Computed values

Formula  System  Functional  Result
an isolated pair of neutral O and Au atoms  lowest electronic state found, spin-unrestricted  scalar-relativistic r2SCAN  ⟨S²⟩ value at R = 0.5 Å 0.76; ⟨S²⟩ value at R = 0.6 Å 0.76; ⟨S²⟩ value at R = 0.7 Å 0.76; ⟨S²⟩ value at R = 0.8 Å 0.75; ⟨S²⟩ value at R = 0.9 Å 0.75; ⟨S²⟩ value at R = 1 Å 0.75
isolated neutral Ar–Cr diatomic system  unrestricted formalism, lowest electronic state obtained  scalar-relativistic r2SCAN  ⟨S²⟩ value at R = 0.2 Å 0.00; ⟨S²⟩ value at R = 0.25 Å 2.02; ⟨S²⟩ value at R = 0.3 Å 2.01; ⟨S²⟩ value at R = 0.35 Å 2.02; ⟨S²⟩ value at R = 0.4 Å 0.00; ⟨S²⟩ value at R = 0.45 Å 0.00
an isolated pair of neutral Te and Hg atoms  lowest electronic state found, spin-unrestricted  scalar-relativistic r2SCAN  ⟨S²⟩ value at R = 1.5 Å 0.00; ⟨S²⟩ value at R = 1.6 Å 0.00; ⟨S²⟩ value at R = 1.8 Å 0.00; ⟨S²⟩ value at R = 2 Å 0.00; ⟨S²⟩ value at R = 2.2 Å 0.00; ⟨S²⟩ value at R = 2.4 Å 0.00
isolated neutral Cl–Ag diatomic system  unrestricted formalism, lowest electronic state obtained  scalar-relativistic r2SCAN  ⟨S²⟩ value at R = 1.2 Å 0.00; ⟨S²⟩ value at R = 1.3 Å 0.00; ⟨S²⟩ value at R = 1.4 Å 0.00; ⟨S²⟩ value at R = 1.5 Å 0.00; ⟨S²⟩ value at R = 1.6 Å 0.00; ⟨S²⟩ value at R = 1.8 Å 0.00
isolated neutral P–Nb diatomic system  unrestricted formalism, lowest electronic state obtained  scalar-relativistic r2SCAN  ⟨S²⟩ value at R = 0.5 Å 0.00; ⟨S²⟩ value at R = 0.6 Å 0.00; ⟨S²⟩ value at R = 0.7 Å 0.00; ⟨S²⟩ value at R = 0.8 Å 0.00; ⟨S²⟩ value at R = 0.9 Å 0.00; ⟨S²⟩ value at R = 1 Å 2.01
isolated neutral Mn–W diatomic system  unrestricted formalism, lowest electronic state obtained  scalar-relativistic r2SCAN  ⟨S²⟩ value at R = 0.3 Å 8.76; ⟨S²⟩ value at R = 0.35 Å 8.76; ⟨S²⟩ value at R = 0.4 Å 3.77; ⟨S²⟩ value at R = 0.45 Å 3.76; ⟨S²⟩ value at R = 0.5 Å 3.76; ⟨S²⟩ value at R = 0.6 Å 3.76
an isolated pair of neutral Ge and Ba atoms  lowest electronic state found, spin-unrestricted  scalar-relativistic r2SCAN  ⟨S²⟩ value at R = 2.2 Å 0.00; ⟨S²⟩ value at R = 2.4 Å 2.01; ⟨S²⟩ value at R = 2.6 Å 2.01
an isolated pair of neutral As and Se atoms  lowest electronic state found, spin-unrestricted  scalar-relativistic r2SCAN  ⟨S²⟩ value at R = 0.6 Å 3.76; ⟨S²⟩ value at R = 0.7 Å 0.78; ⟨S²⟩ value at R = 0.8 Å 0.77; ⟨S²⟩ value at R = 0.9 Å 0.76; ⟨S²⟩ value at R = 1 Å 0.76; ⟨S²⟩ value at R = 1.1 Å 0.76